ordered In0.5Ga0.5S, freestanding sheet
functional: r²SCAN
remark: doubtful
ionisation energy: 6.77 eV

GeBi2Te4, freestanding sheet
functional: LAK
remark: doubtful
ionisation energy: 4.73 eV

ScSbSeTe2, freestanding sheet
functional: LDA
remark: doubtful
ionisation energy: 5.81 eV

BiSbTe3, freestanding sheet
functional: PBEsol
ionisation energy: 5.14 eV